Calculations on an ordered monolayer of the aminosilane C10H17NSi (O-H* + R-SiMe2(NMe2) → O-SiMe2R* + HNMe2, R = phenyl) on Si(111), with one OH on each top Si atom (2.23 molecules per nm², 2 per cell) with BEEF-vdW on rev-vdW-DF2 geometries (remark: this kind of calculation missed its lab check; such changes were mostly too negative) yield a work function change upon coating (vacuum level shift, no band bending) of -0.36 eV.

With PBEsol on HSE06 geometries, we obtain for Fe on Al's site in wurtzite AlN in P63mc (charge +1, spin 2, about C3v symmetry, nucleus: Fe with 4 N at 1.89 to 1.91 Å, part of the defect and with the most spin) (remark: transition-metal guests' couplings missed their lab check; the orbital term is left out, and may be large) an isotropic hyperfine constant a of iron-57 of -11.3 MHz and an iron-57 axial hyperfine constant (A∥ − A_iso)/2 of -3.58 MHz.

With HSE06 on r²SCAN geometries, we obtain for an In atom (bonded to 6 O; 3.55 Å from the defect) at an O vacancy (charge +2; the missing O was bonded to 2 In and 2 Zn; nearest metals In at 2.4 Å, In at 2.7 Å, Zn at 2.7 Å, Zn at 2.7 Å and Zn at 2.7 Å) in amorphous In-Zn oxide (In:Zn = 1:1) (remark: such values missed their lab check, which had only other elements; a learned potential made the glass) a C_Q (e²qQ/h) of ¹¹⁵In of -218 MHz.

Calculations on Si-C cleavage by NH2O⁻(aq) in Si(OH)2F-CH2SiH3 (cluster model for SiC or SiCO) (associative attack at 1 molar etchant, with 3 more water molecules included explicitly) with r²SCAN-D4/SMD//B3LYP-D4 (remark: this method missed its lab check) yield a ΔGRC relative to isolated reactants (T = 25 °C) of -37.5 kJ mol⁻¹, a Gibbs free energy of the first transition state (Si-O bond formation and 2 H transfers) relative to the separated reactants at 25 °C of 22.3 kJ mol⁻¹, a Gibbs free energy of the first intermediate (adduct) relative to the separated reactants at 25 °C of -7.6 kJ mol⁻¹, a ΔG of TS2 vs. separated reactants (Si–O formation, 25 °C) of 50.6 kJ mol⁻¹, a relative Gibbs energy of the adduct INT2 (25 °C, separated reactants as zero) of 42.5 kJ mol⁻¹ and a relative free energy of the third TS with respect to the separated reactants, Si-C scission and H transfer at 25 °C of 95.9 kJ mol⁻¹.

Calculations on a Cl atom (in AlCl2; bonded to Al, and to Zn of the surface) of reacted AlCl3 (split into AlCl2 (on O and Zn) and Cl (on Zn)) on hydroxylated wurtzite ZnO(0001), with 5.6 bridging OH per nm² (coverage 0.92 per nm²) with PBEsol ΔSCF on r²SCAN+rVV10 geometries (remark: not checked against measurements; the slab has an unscreened polarization field; other products may be lower) yield a Cl 2p3/2 XPS chemical shift referenced to the Cl atom bonded to Al in the free AlCl3 molecule of -3.67 eV.

Calculations on a shorted capacitor of tetragonal (P4mm) PbZr0.5Ti0.5O3 (001) between TiN(001) electrodes (17 cation planes thick, ending in (Zr,Ti)O2, ordered alloy, rock-salt TiN strained to fit the film, abrupt single-domain model, at the interface that the polarization points toward) with r²SCAN+rVV10 (remark: not checked against measurements; the electrode is strained by up to 5.5%) yield a N_contacts/A for O(film)–Ti(electrode) of 12.6 per nm², a d_min(O_film–Ti_electrode) of 2.19 Å, an average O(film)–Ti(electrode) contact distance of 2.19 Å, a Ti–Ti contact density across the film/electrode interface of 12.6 per nm², a d_min(film Ti–electrode Ti) of 2.85 Å and an average titanium–titanium contact distance between the film and the electrode of 2.85 Å.

With PBEsol, we obtain for Zn diffusion along the coincidence interface of Rh(111) with O-terminated α-quartz SiO2(0001) (matched at 13:4 surface cells, rotated by 13.9°, SiO2 strained by -1.5% and -1.5%) (remark: the same calculation in r2SCAN missed its lab check; an idealized interface) an E_segr vs the solute in its ground-state site in bulk Rh (<0 = bound) of -0.96 eV.

Calculations on vanadium (V, which isn't a vacancy) on Ga's site in CuAu-I ordered InGaAs2 in P-4m2 (an ordered alloy, in its lowest form at each charge) with DD-r²SCAN (remark: not checked against measurements) yield a P_min (q = 0), lowest principal value of the elastic dipole tensor Pij (P > 0 for expansion) of -0.2 eV, a second-largest principal component of the elastic dipole tensor for charge state 0 (positive if the defect expands the lattice) of 1.0 eV and a highest principal component of the elastic dipole tensor, P_max (charge state 0, positive for expansion of the host) of 1.0 eV.

With HSE06 + transition-state theory with r²SCAN prefactors, we obtain for interstitial H in amorphous In-Ga-Zn-O with an In:Ga:Zn atomic ratio of 5:1:6 (sample mean) (remark: a learned potential made the glass; the activation energy is too high, to judge by measurements) a base-10 logarithm of the defect diffusivity in cm²/s at 100 °C, Fermi energy at the conduction band edge, with trapping at charge -1 of -15.5.

Calculations on an O atom (bonded to 1 In and 2 Ga; 2.14 Å from the defect) at interstitial H (charge -1; as a hydroxyl; nearest metals Ga at 2.2 Å, Ga at 2.3 Å, Ga at 2.3 Å, Ga at 2.6 Å and Ga at 2.7 Å) in amorphous InGaO_x (In/Ga = 1/5) with HSE06 on r²SCAN geometries (remark: such values missed their lab check; a learned potential made the glass; metals trap two of the electrons, and in HSE06 such forms are almost never as stable as charge +1; includes a lasting rearrangement of the glass) yield a ¹⁷O quadrupole coupling C_Q (eQV_zz/h) of 6.43 MHz.

With HSE06 on r²SCAN geometries, we obtain for an O atom (bonded to 3 In and 1 Zn at 2.07 to 2.19 Å) in amorphous InZnO_x (In/Zn = 5/1) (pristine, quenched model 4) (remark: such values missed their lab check; a learned potential made the glass) a ¹⁷O quadrupole coupling C_Q (eQV_zz/h) of 2.03 MHz.

With HSE06 ΔSCF on r²SCAN+rVV10 geometries, we obtain for a surface Si atom (bonded to H and 3 N; 0.2 Å below the adsorbate-free surface's top heavy atom) beside reacted SiH3(NMe2) (split into C2H8NSi (on N and Si) and H (on Si)) on bare β-Si3N4 (0001) surface (coverage 0.67 × 10¹⁴ cm⁻²) (remark: its lab check passed, but had no case like this; the surface is metastable, as it has a lower form; other products may be lower) a Si 2p3/2 core-level binding energy (CLBE, from the surface's pre-adsorption vacuum level, aligned to one measured peak) of 107.22 eV and a silicon 2p3/2 core-electron binding energy shift (ΔCEBE) from the same level in the substrate of 0.41 eV.

With RPBE//r²SCAN+rVV10, we obtain for the etch step Br2(g) → Br (on 1 O) + Br (on 1 Ti) (Br2 breaking its Br-Br bond) on SrTiO3(001) (tetragonal phase, TiO2 termination, no adsorbates) (1.21 nm² slab cell) (remark: not checked against measurements) an E_ads before reaction (negative = bound) of -0.19 eV and a reaction energy from the separated reactants to the product of 0.11 eV.

With RPBE//r²SCAN+rVV10, we obtain for the reaction AlI2* + F* + SiI4(g) → AlI3* + SiFI3(g) at a top Al atom (originally bonded to 6 F) on (01-12) surface of α-AlF3 at its hexacoordinate site (1.92 nm² slab cell) (remark: not checked against measurements; a state may be metastable) a ΔE_rxn for the ligand-uptake step of 1.06 eV.

With HSE06, we obtain for the (Mg(C) + B(C)) complex in C in No. 227 (charge 0, spin 1/2, about Cs symmetry, nucleus: C with 3 C at 1.48 to 1.50 Å and 1 Mg at 1.87 Å, 2.92 Å from the atom with the most spin, mean of 2 alike) an isotropic ¹³C hyperfine coupling constant of 20.3 MHz, an axial component b of the carbon-13 hyperfine tensor (A∥ = a + 2b) of 10.9 MHz, a Voronoi spin population of the atom of 0.087 electrons, a site-projected net spin of s character (PAW sphere) of 0.004 electrons and a Np↑ − Np↓ in the atom's PAW sphere of 0.057 electrons.

Calculations on a dangling bond of Si3≡C• type near the SiO2 interface with both polar faces of 4H-SiC (model 3) (0.7 Å into the 4H-SiC from interface 2, the C face, (000-1), of 4H-SiC against SiO2, total charge 0, reaction: C• + H2 → C-H + H) with LC-ωPBE (remark: one path at one site in one model; the same calculation in HSE06 missed its lab check) yield a forward barrier height of 0.36 eV and a reverse barrier of 0.39 eV.